Simulation summary

crystal	space group	case	method	remark	result
Ba$_{3}$Ag$_{5}$	Cmcm, orthorhombic	-	MACE-MPA-0 (machine-learned potential)	-	average volume per atom 32.7 A^3/atom
Y$_{5}$Ag	P4/mmm, tetragonal	-	DFT-r2SCAN	-	mean density of states in a window of roughly ±0.4 eV centred on E$_{F}$ 1.445 states/eV per atom
SrCaNiZn	R3m, rhombohedral	neutral Zn-on-Ni antisite, cell size N$_{atoms}$ = 28	vdW-DF2	-	mean density of states in a window of roughly ±0.4 eV centred on E$_{F}$ 0.713 states/eV per atom
MnFe$_{2}$PdNi$_{2}$	-	film with its surfaces parallel to the (110) planes, film thickness ~7 Å	DFT-HSE06	-	magnetic moment 2.06 μ_B/atom
(001) Sc$_{3}$BiTe$_{2}$ surface	Immm, orthorhombic	18.6 Å thick	DFT-r2SCAN	-	mean NN distance 2.925 Å; slab thickness between the outermost nuclei 17.10 Å; shortest nearest-neighbor distance 2.824 Å
GaAl2N2P	Cm	-	DFT-HSE06	-	computed energy gap 0.62 eV
V4Ni5	I4/mmm	Cu substituting for Ni (next to 8 Ni and 4 V), 1 in 15	DFT-r2SCAN	-	unit cell dimension a 7.957 Å; lattice constant c 3.290 Å; mean distance between the dopant and its 12 nearest neighbours 2.525 Å; ΔV$_{atom}$/V$_{atom}$ 0.411 %
SrCu4Ga4	I4/m	(101) surface, 7.9 Å film	HISS	doubtful: it includes the strain energy of another functional's geometry	specific surface energy 1.05 J/m^2